* rhombohedral CdZn6Se7 (R3m): DD-RSH-CAM calculated minimum vertical band gap 2.209 eV
* tetragonal Pb4MgSe2Te3 (I4mm): HISS calculated minimum vertical band gap 1.018 eV
* rhombohedral InGaSSe (R3m): r²SCAN0 calculated minimum vertical band gap 2.459 eV
* Ba2SrZr2HfO9 (P-3m1): HSEsol calculated minimum vertical band gap 5.034 eV